First-principles data

cryolite-type ScNa3Cl6 (10-1) surface | r²SCAN | surface energy 0.25 J/m²
LaCa5 (10-11) surface in P-6m2 | r²SCAN | surface energy 0.57 J/m²
Ti5HfN5 (20-1) surface in C2/m | r²SCAN | surface energy 1.71 J/m²
Ga5AuTi6 (001) surface in Immm | r²SCAN | surface energy 1.56 J/m²
V5Ti (20-1) surface in C2/m | r²SCAN | surface energy 2.39 J/m²
ordered HgSe0.25S0.75 (230) surface in Pmn2_1 | r²SCAN+rVV10 (remark: perhaps lowered by a distortion) | surface energy 0.27 J/m²
PdMgTe (110) surface in F-43m | r²SCAN | surface energy 0.66 J/m²
PbMn2O6 in P-31m, (10-12) surface | r²SCAN+U | surface energy 1.01 J/m²